DFT results

TaNbW2Si8 [Cmm2], (010) surface, 8.0 Å film by PBEsol => average nearest-neighbor distance ⟨d_NN⟩ 2.530 Å, extent of the slab's atomic coordinates along the surface normal 6.422 Å, shortest interatomic contact 2.512 Å
galena (PbS) [Fm-3m], (110) face, 12.7 Å film by PBE => average nearest-neighbor distance ⟨d_NN⟩ 2.778 Å, extent of the slab's atomic coordinates along the surface normal 10.79 Å, shortest interatomic contact 2.762 Å
ordered HgS0.5Se0.5(11-20) [P3m1], 6.5 Å film by PBE => average nearest-neighbor distance ⟨d_NN⟩ 2.557 Å, extent of the slab's atomic coordinates along the surface normal 4.737 Å, shortest interatomic contact 2.483 Å
Sc3BiSb4Se4Te8, sheet by PBE => average nearest-neighbor distance ⟨d_NN⟩ 2.871 Å, out-of-plane distance between the outermost atoms 7.184 Å, a-axis length 8.336 Å, lattice constant b 14.54 Å, average distance between Bi and its 6 nearest neighbours 3.115 Å, average distance between Sc and its 6 nearest neighbours 2.893 Å
Zr3CN [R-3], (0001) surface, 5.3 Å film by PBEsol => average nearest-neighbor distance ⟨d_NN⟩ 2.116 Å, extent of the slab's atomic coordinates along the surface normal 3.775 Å, shortest interatomic contact 2.084 Å
TiMoC(11-20) [P3m1], 6.0 Å film by PBE => average nearest-neighbor distance ⟨d_NN⟩ 2.050 Å, extent of the slab's atomic coordinates along the surface normal 4.532 Å, shortest interatomic contact 1.978 Å
Fe2PBr [P4mm], isolated sheet, 1 layer by PBE+D3(BJ) => average nearest-neighbor distance ⟨d_NN⟩ 2.370 Å, out-of-plane distance between the outermost atoms 3.395 Å, a-axis length 3.504 Å
AlPS4(100) [I-4], 8.3 Å film by PBEsol => average nearest-neighbor distance ⟨d_NN⟩ 2.081 Å, extent of the slab's atomic coordinates along the surface normal 8.113 Å, shortest interatomic contact 1.915 Å
ordered Mg0.5Cd0.5Te(110) [I-42d], 9.1 Å film by PBEsol => average nearest-neighbor distance ⟨d_NN⟩ 2.753 Å, extent of the slab's atomic coordinates along the surface normal 7.372 Å, shortest interatomic contact 2.738 Å
ordered In0.25Ga0.25Al0.5P(11-20) [P3m1], 7.8 Å film by PBEsol => average nearest-neighbor distance ⟨d_NN⟩ 2.350 Å, extent of the slab's atomic coordinates along the surface normal 6.722 Å, shortest interatomic contact 2.290 Å
FeCoB2 [Pmc21], (010) surface, 11.8 Å film by PBE => average nearest-neighbor distance ⟨d_NN⟩ 1.928 Å, extent of the slab's atomic coordinates along the surface normal 10.78 Å, shortest interatomic contact 1.678 Å
AlN [Fm-3m], (001) surface, 6.1 Å film by PBEsol => average nearest-neighbor distance ⟨d_NN⟩ 2.008 Å, extent of the slab's atomic coordinates along the surface normal 4.129 Å, shortest interatomic contact 1.994 Å
WReCo2P2(100) [Pmn21], 7.6 Å film by PBE => average nearest-neighbor distance ⟨d_NN⟩ 2.274 Å, extent of the slab's atomic coordinates along the surface normal 5.939 Å, shortest interatomic contact 2.201 Å
ordered InP0.5As0.5(001) [P213], 3.7 Å film by r²SCAN => average nearest-neighbor distance ⟨d_NN⟩ 2.520 Å, extent of the slab's atomic coordinates along the surface normal 2.542 Å, shortest interatomic contact 2.492 Å
4Hb-TaSe2 [P63/mmc], sheet, 1 layer by PBE+D3(BJ) => average nearest-neighbor distance ⟨d_NN⟩ 2.600 Å, out-of-plane distance between the outermost atoms 3.335 Å, a-axis length 3.456 Å
LaSiGeTaO8(100) [I-4m2], 10.4 Å film by r²SCAN => average nearest-neighbor distance ⟨d_NN⟩ 1.774 Å, extent of the slab's atomic coordinates along the surface normal 9.302 Å, shortest interatomic contact 1.624 Å
cubic CoGe(001), 9.3 Å film by PBE => average nearest-neighbor distance ⟨d_NN⟩ 2.364 Å, extent of the slab's atomic coordinates along the surface normal 7.891 Å, shortest interatomic contact 2.323 Å
ZrO2, slab model of the (100) surface, about 9 Å thick, with Sn for the outermost Zr by PBE => average nearest-neighbor distance ⟨d_NN⟩ 2.082 Å, out-of-plane distance between the outermost atoms 7.465 Å, separation between a replacement atom and the closest atom in the rest of the thin film 2.041 Å
RuCuAl4 [R-3m], (11-20) surface, 8.1 Å film by LDA => average nearest-neighbor distance ⟨d_NN⟩ 2.437 Å, extent of the slab's atomic coordinates along the surface normal 6.157 Å, shortest interatomic contact 2.401 Å
ordered W0.5Mo0.5N(11-20) [P3m1], 5.8 Å film by PBEsol => average nearest-neighbor distance ⟨d_NN⟩ 1.955 Å, extent of the slab's atomic coordinates along the surface normal 4.650 Å, shortest interatomic contact 1.916 Å
WMo3 [R-3m], (0001) surface, 5.5 Å film by PBE => average nearest-neighbor distance ⟨d_NN⟩ 2.535 Å, extent of the slab's atomic coordinates along the surface normal 3.974 Å, shortest interatomic contact 2.513 Å
cassiterite (SnO2), (110) face, 10.1 Å film by PBEsol => average nearest-neighbor distance ⟨d_NN⟩ 2.029 Å, extent of the slab's atomic coordinates along the surface normal 9.403 Å, shortest interatomic contact 1.995 Å
Pb5Sb(10-10) [R32], 3.4 Å film by PBEsol => average nearest-neighbor distance ⟨d_NN⟩ 3.203 Å, extent of the slab's atomic coordinates along the surface normal 1.716 Å, shortest interatomic contact 3.068 Å
Co3Al8(100) [C2/m], 8.0 Å film by LDA => average nearest-neighbor distance ⟨d_NN⟩ 2.390 Å, extent of the slab's atomic coordinates along the surface normal 7.554 Å, shortest interatomic contact 2.341 Å
ZrTi2N3(010) [Immm], 6.5 Å film by PBEsol => average nearest-neighbor distance ⟨d_NN⟩ 2.088 Å, extent of the slab's atomic coordinates along the surface normal 4.496 Å, shortest interatomic contact 2.007 Å
La3ScIn2(10-10) [P-3m1], 4.8 Å film by PBE => average nearest-neighbor distance ⟨d_NN⟩ 3.272 Å, extent of the slab's atomic coordinates along the surface normal 3.433 Å, shortest interatomic contact 3.209 Å
GeSb2SeTe3 [R3m], sheet, 1 layer by rev-vdW-DF2 => average nearest-neighbor distance ⟨d_NN⟩ 2.924 Å, out-of-plane distance between the outermost atoms 10.88 Å, a-axis length 4.179 Å
InGa2As3(100) [I-4m2], 6.2 Å film by PBE => average nearest-neighbor distance ⟨d_NN⟩ 2.535 Å, extent of the slab's atomic coordinates along the surface normal 4.771 Å, shortest interatomic contact 2.497 Å
24H-CdI2, isolated sheet, 1 layer by r2SCAN+D3(BJ) => average nearest-neighbor distance ⟨d_NN⟩ 3.004 Å, out-of-plane distance between the outermost atoms 3.454 Å, a-axis length 4.258 Å
WPtNi(010) [Imm2], 7.5 Å film by PBEsol => average nearest-neighbor distance ⟨d_NN⟩ 2.569 Å, extent of the slab's atomic coordinates along the surface normal 5.626 Å, shortest interatomic contact 2.553 Å
HfTaSe4 [C2/m], isolated sheet, 3 layers by PBE+D3(BJ) => average nearest-neighbor distance ⟨d_NN⟩ 2.614 Å, out-of-plane distance between the outermost atoms 15.50 Å, mean interlayer distance 6.105 Å
rutile TiO2 [P42/mnm], (110) surface, 6.5 Å film by r²SCAN => average nearest-neighbor distance ⟨d_NN⟩ 1.847 Å, extent of the slab's atomic coordinates along the surface normal 5.965 Å, shortest interatomic contact 1.767 Å